Task: estimate the r²SCAN result for the (001) surface of FeCo3Ge (Cmcm) (4.0 Å film).
Answer: average nearest-neighbor distance 2.362 angstrom, film thickness t from the outermost nuclear positions 2.324 angstrom and min. internuclear distance 2.312 angstrom

Q: What does r²SCAN give for the (10-10) face of SrMg2Ag2Sn2 (#166) (4.1 Å film)?
A: The average nearest-neighbor distance is 2.811 angstrom, the film thickness t from the outermost nuclear positions is 3.647 angstrom and the min. internuclear distance is 2.618 angstrom.

Task: estimate the PBEsol result for a (100) film of W3MoC4 (about 7 Å thick ({11-20} on the underlying hexagonal axes), with V for the outermost Mo).
Answer: average nearest-neighbor distance 2.091 angstrom, geometric thickness (center to center of the outermost atoms) 5.568 angstrom and nearest-neighbour distance from a substitution site to the rest of the slab 1.961 angstrom

Task: estimate the HSE06 result for the (110) face of In2AlP3 (#36) (8.0 Å film).
Answer: average nearest-neighbor distance 2.416 angstrom, film thickness t from the outermost nuclear positions 7.587 angstrom and min. internuclear distance 2.303 angstrom

Task: estimate the r²SCAN result for the (101) face of Mg5La4Y (#123) (11.4 Å film).
Answer: average nearest-neighbor distance 3.364 angstrom, film thickness t from the outermost nuclear positions 10.42 angstrom and min. internuclear distance 3.249 angstrom

Q: What does r²SCAN give for the (110) face of Mg3Au2Zn2 (#65) (11.9 Å film)?
A: The average nearest-neighbor distance is 2.661 angstrom, the film thickness t from the outermost nuclear positions is 10.89 angstrom and the min. internuclear distance is 2.437 angstrom.

Q: What does r²SCAN give for the (100) surface of Ni7In3 (C2/m) (19.5 Å film)?
A: The average nearest-neighbor distance is 2.547 angstrom, the film thickness t from the outermost nuclear positions is 18.35 angstrom and the min. internuclear distance is 2.467 angstrom.

Task: estimate the r²SCAN result for the (11-20) face of TiCoSi4 (#166) (5.4 Å film).
Answer: average nearest-neighbor distance 2.287 angstrom, film thickness t from the outermost nuclear positions 3.636 angstrom and min. internuclear distance 2.205 angstrom

Q: What does r²SCAN give for the (010) face of Nb2Te3 (#11) (3.6 Å film)?
A: The average nearest-neighbor distance is 2.721 angstrom, the film thickness t from the outermost nuclear positions is 3.642 angstrom and the min. internuclear distance is 2.683 angstrom.

Q: What does PBEsol give for a (0001) slab of Ag3Ga2 (about 11 Å thick, with In for the outermost Ga)?
A: The average nearest-neighbor distance is 2.678 angstrom, the geometric thickness (center to center of the outermost atoms) is 9.553 angstrom and the nearest-neighbour distance from a substitution site to the rest of the slab is 2.735 angstrom.

Q: What does r²SCAN give for the (110) face of Rh4PdAl5 (#123) (6.3 Å film)?
A: The average nearest-neighbor distance is 2.548 angstrom, the film thickness t from the outermost nuclear positions is 4.365 angstrom and the min. internuclear distance is 2.490 angstrom.

Q: What does PBEsol give for the (110) surface of Sr4CaZn (P4/mmm) (11.1 Å film)?
A: The average nearest-neighbor distance is 3.563 angstrom, the film thickness t from the outermost nuclear positions is 8.658 angstrom and the min. internuclear distance is 3.161 angstrom.

Task: estimate the HSE06 result for the (100) face of CdZn2STe2 (#119) (8.4 Å film).
Answer: average nearest-neighbor distance 2.508 angstrom, film thickness t from the outermost nuclear positions 6.945 angstrom and min. internuclear distance 2.295 angstrom

Q: What does PBEsol give for a (100) slab of ScMnSi (about 8 Å thick (on the ordered crystal's own axes), with V for the outermost Mn)?
A: The average nearest-neighbor distance is 2.498 angstrom, the geometric thickness (center to center of the outermost atoms) is 5.464 angstrom and the nearest-neighbour distance from a substitution site to the rest of the slab is 2.396 angstrom.

Q: What does r²SCAN give for the (110) face of Mg2Zn3Al2 (#12) (11.1 Å film)?
A: The average nearest-neighbor distance is 2.661 angstrom, the film thickness t from the outermost nuclear positions is 10.44 angstrom and the min. internuclear distance is 2.511 angstrom.

Task: estimate the r²SCAN result for the (110) face of ScZrRuIr (#216) (9.1 Å film).
Answer: average nearest-neighbor distance 2.716 angstrom, film thickness t from the outermost nuclear positions 7.084 angstrom and min. internuclear distance 2.648 angstrom

Q: What does r²SCAN give for the (001) face of TaNi4P2 (#136) (3.5 Å film)?
A: The average nearest-neighbor distance is 2.297 angstrom, the film thickness t from the outermost nuclear positions is 2.038 angstrom and the min. internuclear distance is 2.259 angstrom.

Task: estimate the HSE06+D3 result for a 2D form of ScSeCl (#59) (2 layers).
Answer: average nearest-neighbor distance 2.566 angstrom, geometric thickness (center to center of the outermost atoms) 13.14 angstrom and average interlayer distance d 7.636 angstrom

Task: estimate the PBEsol result for the (010) face of CaAuBiSe3 (#11) (6.0 Å film).
Answer: average nearest-neighbor distance 2.609 angstrom, film thickness t from the outermost nuclear positions 5.482 angstrom and min. internuclear distance 2.413 angstrom

Task: estimate the HSE06 result for the (110) face of Rb2CaBr4 (#12) (8.2 Å film).
Answer: average nearest-neighbor distance 2.970 angstrom, film thickness t from the outermost nuclear positions 7.159 angstrom and min. internuclear distance 2.802 angstrom

Q: What does r²SCAN give for the (100) face of NaNiO2 (#59) (8.4 Å film)?
A: The average nearest-neighbor distance is 1.940 angstrom, the film thickness t from the outermost nuclear positions is 7.212 angstrom and the min. internuclear distance is 1.740 angstrom.

Task: estimate the r²SCAN result for the (100) face of Ti2Pd2In (#127) (14.7 Å film).
Answer: average nearest-neighbor distance 2.658 angstrom, film thickness t from the outermost nuclear positions 12.93 angstrom and min. internuclear distance 2.539 angstrom

Q: What does HSE06 give for the (010) face of MgCdZnTe3 (#44) (4.5 Å film)?
A: The average nearest-neighbor distance is 2.667 angstrom, the film thickness t from the outermost nuclear positions is 2.974 angstrom and the min. internuclear distance is 2.574 angstrom.

Q: What does HSE06 give for the (001) face of Ca2BiF (#14) (13.8 Å film)?
A: The average nearest-neighbor distance is 2.495 angstrom, the film thickness t from the outermost nuclear positions is 12.20 angstrom and the min. internuclear distance is 2.146 angstrom.

Q: What does r²SCAN give for the (010) surface of Sr3In4Al2 (C2/m) (4.9 Å film)?
A: The average nearest-neighbor distance is 2.992 angstrom, the film thickness t from the outermost nuclear positions is 3.706 angstrom and the min. internuclear distance is 2.788 angstrom.

Task: estimate the PBEsol result for the (100) face of Fe4Pd4Ni5 (#87) (4.7 Å film).
Answer: average nearest-neighbor distance 2.420 angstrom, film thickness t from the outermost nuclear positions 4.030 angstrom and min. internuclear distance 2.314 angstrom

Q: What does r²SCAN give for the (110) face of Ta2AuAl (#123) (8.1 Å film)?
A: The average nearest-neighbor distance is 2.791 angstrom, the film thickness t from the outermost nuclear positions is 6.114 angstrom and the min. internuclear distance is 2.763 angstrom.

Q: What does r²SCAN give for the (100) surface of Ta5Ru (C2/m) (4.8 Å film)?
A: The average nearest-neighbor distance is 2.658 angstrom, the film thickness t from the outermost nuclear positions is 2.776 angstrom and the min. internuclear distance is 2.645 angstrom.

Q: What does HSE06 give for the (11-20) surface of BaCa2Br6 (P-31m) (7.4 Å film)?
A: The average nearest-neighbor distance is 2.843 angstrom, the film thickness t from the outermost nuclear positions is 6.033 angstrom and the min. internuclear distance is 2.756 angstrom.

Task: estimate the r²SCAN result for the (100) face of Ca4Mg (#87) (9.6 Å film).
Answer: average nearest-neighbor distance 3.606 angstrom, film thickness t from the outermost nuclear positions 9.172 angstrom and min. internuclear distance 3.499 angstrom

Task: estimate the r²SCAN result for the (10-10) surface of Hf2Pd3In (P-3m1) (4.0 Å film).
Answer: average nearest-neighbor distance 2.661 angstrom, film thickness t from the outermost nuclear positions 2.781 angstrom and min. internuclear distance 2.512 angstrom

Q: What does r²SCAN give for the (100) face of Tl2HgSiSe4 (#121) (11.9 Å film)?
A: The average nearest-neighbor distance is 2.571 angstrom, the film thickness t from the outermost nuclear positions is 10.50 angstrom and the min. internuclear distance is 2.279 angstrom.